(101) surface of α-cristobalite SiO$_2$ with 4.9 Q³ silanols/nm², band of the skeletal bend at CH bonded to two C and Ru (mixed with the antisymmetric Ru-C stretch of CH bonded to two C and Ru; the lower in wavenumber of 2 such; one mode per cell) at the reacting site before the step O-Ru(EtCp)* + N2H4 → O-Ru(NHNH2)* + EtCpH (earlier: Ru(EtCp)(dmpd) binds at O-H and loses dmpd as Hdmpd; dmpd = 2,4-dimethylpentadienyl), supercell cross-section 1.6 nm²
functional: GGA-PBEsol
remark: not checked against measurements; another conformer than in r2SCAN+rVV10
infrared intensity (per cell, field normal to the surface): 3.5 km/mol